Compound & Symmetry & Method & Result \\
\hline
Al$_2$Pd$_2$Sr & P4/nmm, No. 129 & r2SCAN & 450 nm reflectance 60 %; 550 nm reflectance 73 %; 633 nm reflectance 69 %; 650 nm reflectance 70 % \\
Ca$_2$CoO$_6$Sb & P2$_1$/c, No. 14 & r2SCAN+U & electron effective mass along b 15 m_e; conduction-band effective mass at 8° from the a axis 16 m_e; effective mass of electrons at an angle of 8° to the normal of the ab plane 24 m_e \\